Calculated properties

formula; space group; theory; length of lattice vector a [angstrom]; c lattice constant [angstrom]; crystallographic density D_x [g/cm3]; mean NN distance [angstrom]; smallest interatomic separation [angstrom]; experiment
hexagonal H3Tm; P6_3/mmc; PBEsol; 3.561; 6.408; 8.115; 2.039; 2.022; "a = 3.599, c = 6.489 Å (LaF3 type (tysonite)); H3Tm (hexagonal, P-3c1): density = 7.84 g/cm³"